DFT results

Task: estimate the rev-vdW-DF2 result for the Ti(NH2)Cl4 adsorbate on the N/Ti-terminated TiN(100) facet.
Answer: shortest Ti–N bond length between adsorbate and surface 2.15 Å, nearest-neighbour distance from adsorbate Ti to surface Ti 3.09 Å, shortest Cl–Ti bond length between adsorbate and surface 2.45 Å, shortest N–Ti bond length between adsorbate and surface 2.11 Å, d_max(Ti-Cl) within the adsorbate 2.46 Å and d_Ti–N of the adsorbed species 2.08 Å